Simulation summary

| Crystal | Space group | Functional | Compression modulus [GPa] |
|---|---|---|---|
| Pt3 Rh1 Zn4 | P4/mmm, #123 | r²SCAN | 198 |
| Bi2 Hf6 Rh1 | P6̄2m, #189 | r²SCAN | 124 |
| Ni1 S3 Sr1 Ti1 | P2₁/m, #11 | r²SCAN | 72 |
| Bi2 S6 Sn3 | C2/m, #12 | r²SCAN+rVV10 | 38 |
| Ge5 La8 Te1 | I4̄, #82 | r²SCAN | 50 |
| Cr4 Ir1 Rh1 | F4̄3m, #216 | r²SCAN | 288 |
| Co3 Ni5 | Pmm2, #25 | r²SCAN | 223 |
| Al3 Mn2 V1 | P4mm, #99 | r²SCAN | 96 |
| Sr2GaVO6 | Fm-3m | r²SCAN | 185 |
| Ca1 S6 Ta3 | P6₃/mcm, #193 | r²SCAN | 72 |
| Ge4 Rh6 Zr1 | P6̄m2, #187 | r²SCAN | 210 |
| C₆H₆NBr | P2₁/m, #11 | r²SCAN+rVV10 | 11 |
| Ca1 Ga6 Ir1 | P4/mmm, #123 | r²SCAN | 83 |
| Al4 Au1 Ca2 Pd3 | P4̄m2, #115 | r²SCAN | 92 |
| BaCa(BO3)F | Cm | r²SCAN | 78 |
| Pt1 Sc2 Si3 | Fmmm, #69 | r²SCAN | 123 |
| stannite Cu2CdSiTe4 | I-42m | r²SCAN+rVV10 | 57 |
| ordered Zr₀.₅Ti₀.₅N | I4₁/amd, #141 | r²SCAN | 272 |
| Sc1 Zr5 | Cm, #8 | r²SCAN | 88 |
| YNbAl4 | F-43m | r²SCAN | 113 |
| La3 N2 | P3̄m1, #164 | r²SCAN+rVV10 | 62 |
| Ba8 Pd1 Pt2 Rh1 | Cmmm, #65 | r²SCAN | 24 |
| MgRuRhSn | F-43m | r²SCAN | 172 |
| Al3 Ba3 Si2 | Cmcm, #63 | r²SCAN | 40 |